First-principles data

| Crystal | Symmetry | Functional | m*e along the lightest axis [mₑ] | Heaviest principal electron mass [mₑ] | Energy of the next band above the CBM at the same k-point, relative to the CBM [eV] | Minimum interband spacing to the next-higher band over near-edge electron states [eV] | Energy of the lowest opposite-spin conduction state above the conduction band minimum [eV] | Minimum eigenvalue of the hole effective-mass tensor [mₑ] |
|---|---|---|---|---|---|---|---|---|
| rhombohedral AlGeTe3 | R-3 | r2SCAN+rVV10 | 0.24 | 0.82 | 0.25 | 0.11 | 0.00 | 0.33 |